Calculated properties

When Au2Ca2BiSb (space group P-4m2) is calculated with HSE06, the density of states within about 0.4 eV of the Fermi level is 0.052 states/eV per atom, the highest zone-centre vibration of the computed cell is 197.2 cm⁻¹ and the energy of mixing from AuCaBi and AuCaSb in the F-43m structure is 2.529 meV/atom.